DFT results

| Formula | Space group | Theory | Shear elastic modulus [GPa] | Elastic modulus [GPa] |
|---|---|---|---|---|
| hexagonal potassium gallium silicide (KGaSi) | No. 194 | r2SCAN+rVV10 | 29 | 70 |
| trigonal sodium titanium fluoride (Na$_2$TiF$_6$) | No. 150 | r2SCAN+rVV10 | 14 | 38 |
| cubic molybdenum hydride (MoH$_2$) | No. 225 | DFT-r2SCAN | 98 | 257 |
| tetragonal sodium tin fluoride (Na$_2$SnF$_6$) | No. 136 | r2SCAN+rVV10 | 14 | 37 |
| tetragonal intermetallic BaZnAl$_3$ | No. 107 | DFT-r2SCAN | 38 | 93 |